compound	space group	system	theory	remark	result
interstitial Ag in a-SiCN:H with 39 at.% H	-	midgap Fermi level	r²SCAN	not checked against measurements; the glass is a bond-switching model; no lower charge was tried	stable charge state q -1 e
extra Y atom in H-free amorphous silicon oxycarbide with 9% C	-	midgap Fermi level	HSE06 on r²SCAN geometries	not checked against measurements; the glass is a bond-switching model	stable charge state q 1 e
cubic GaP	F-43m	lithium interstitial at the P-core 30-degree Shockley partial, Burgers vector 1/6⟨112⟩, line along ⟨110⟩, glide plane (111), core structure: glide set, with its core atoms paired along the line, one defect per 15.4 Å of line	HSE06 on r²SCAN geometries	not checked against measurements	equilibrium charge state q at the dislocation core for E_F = E_VBM + E_g/2 -1 e; equilibrium charge state q in the bulk for E_F = E_VBM + E_g/2 1 e
cubic GaAs	F-43m	Mn_Ga at the Ga core of the Lomer edge dislocation, Burgers vector 1/2⟨110⟩, line along ⟨110⟩, glide plane (001), core structure: 5/7 ring, one defect per 16.0 Å of line	HSE06 on r²SCAN geometries	not checked against measurements; the crystal between the cell's cores is strongly sheared	lowest-formation-energy charge state in the dislocation core, E_F − E_V = 47% of E_g -1 e; equilibrium charge state q in the bulk for E_F = E_VBM + 47% of E_g -1 e; (0/-1) transition level above the bulk valence band maximum for the defect in bulk material 0.09 eV
interstitial Co in amorphous La2O3	-	midgap Fermi level	r²SCAN	not checked against measurements; a learned potential made the glass	stable charge state q 1 e
an extra Ru atom in amorphous CaMgSi2O6	-	Fermi level at mid-gap	PBEsol on r²SCAN geometries	not checked against measurements; a learned potential made the glass	stable charge state q 2 e
additional zinc atom in an amorphous SiOCN matrix containing 11% hydrogen	-	midgap Fermi level	HSE06 on r²SCAN geometries	not checked against measurements; the glass is a bond-switching model; no lower charge was tried	stable charge state q 0.00 e
interstitial Rh in amorphous GeSe2	-	midgap Fermi level	DD-PBE0 on r²SCAN geometries	not checked against measurements; a learned potential made the glass; the guest binds to a flaw of the glass in some cells	stable charge state q 1 e
cubic ZnS	F-43m	Cu_Zn at the S core of the 30° Shockley partial dislocation, Burgers vector 1/6⟨112⟩, line along ⟨110⟩, glide plane (111), core structure: glide set, unreconstructed, one defect per 15.2 Å of line	HSE06 on r²SCAN geometries	not checked against measurements	equilibrium charge state q at the dislocation core for E_F = E_VBM + E_g/2 1 e; equilibrium charge state q in the bulk for E_F = E_VBM + E_g/2 -1 e; (0/-1) transition level above the bulk valence band maximum for the defect in bulk material 1.05 eV
interstitial Ti in amorphous Si2N2O	-	midgap Fermi level	r²SCAN+rVV10 on r²SCAN geometries	not checked against measurements; a learned potential made the glass; the guest binds to a flaw of the glass in some cells	stable charge state q 1 e
interstitial W in phosphosilicate glass, one P to every eight Si	-	midgap Fermi level	r²SCAN	not checked against measurements; the glass is a bond-switching model; no lower charge was tried	stable charge state q 0.00 e
interstitial Co in amorphous Al3O3N	-	midgap Fermi level	PBEsol on r²SCAN geometries	not checked against measurements; a learned potential made the glass	stable charge state q 1 e
interstitial Ti in amorphous LaAlO3	-	midgap Fermi level	HSE06 on r²SCAN geometries	not checked against measurements; a learned potential made the glass	stable charge state q 4 e
interstitial Mo in amorphous WO3	-	midgap Fermi level	DD-PBE0 on r²SCAN geometries	not checked against measurements; a learned potential made the glass	stable charge state q 6 e
cubic AlP	F-43m	fluorine interstitial at the P-core 30-degree Shockley partial, Burgers vector 1/6⟨112⟩, line along ⟨110⟩, glide plane (111), core structure: glide set, with its core atoms paired along the line, one defect per 15.5 Å of line	HSE06 on r²SCAN geometries	not checked against measurements	equilibrium charge state q at the dislocation core for E_F = E_VBM + E_g/2 -1 e; equilibrium charge state q in the bulk for E_F = E_VBM + E_g/2 -1 e; (+1/-1) transition level above the bulk valence band maximum for the defect in bulk material 0.67 eV
extra nickel atom in sp² amorphous BN	-	midgap Fermi level	HSE06 on r²SCAN geometries	not checked against measurements; the glass is a bond-switching model	stable charge state q 1 e
an extra La atom in amorphous HfSiO4	-	Fermi level at mid-gap	DD-PBE0 on r²SCAN geometries	not checked against measurements; a learned potential made the glass	stable charge state q 3 e
interstitial W in amorphous Ta3N5	-	midgap Fermi level	HSE06 on r²SCAN geometries	not checked against measurements; a learned potential made the glass	stable charge state q 6 e
interstitial Rh in amorphous Zn2SiO4	-	midgap Fermi level	HSE06 on r²SCAN geometries	not checked against measurements; a learned potential made the glass	stable charge state q 1 e
interstitial Ag in a-C:H (36 at.% H)	-	midgap Fermi level	r²SCAN	not checked against measurements; the glass is a bond-switching model; charge or spin leaves the guest in some cells	stable charge state q 0.00 e
W_i in a-SiN:H ([H] = 20 at.%)	-	midgap Fermi level	PBEsol on r²SCAN geometries	not checked against measurements; the glass is a bond-switching model; no lower charge was tried	stable charge state q 0.00 e
interstitial Sn in amorphous Si2N2O	-	midgap Fermi level	PBEsol on r²SCAN geometries	not checked against measurements; a learned potential made the glass; no lower charge was tried; the guest binds to a flaw of the glass in some cells	stable charge state q 0.00 e
an extra Cs atom in amorphous Si2N2O	-	Fermi level at mid-gap	DD-PBE0 on r²SCAN geometries	not checked against measurements; a learned potential made the glass; the guest binds to a flaw of the glass in some cells	stable charge state q 1 e
hexagonal AlN	P6_3mc	Li_i at the ⟨c⟩ screw threading dislocation core, screw dislocation, b = [0001], line parallel to b, lowest-energy core configuration found, 1 defect per 10.0 Å of dislocation length	HSE06 on r²SCAN geometries	not checked against measurements	equilibrium charge state q at the dislocation core for E_F = E_VBM + E_g/2 1 e; equilibrium charge state q in the bulk for E_F = E_VBM + E_g/2 1 e; +1/-1 charge-state transition energy at the dislocation core, referenced to the bulk valence band edge 3.23 eV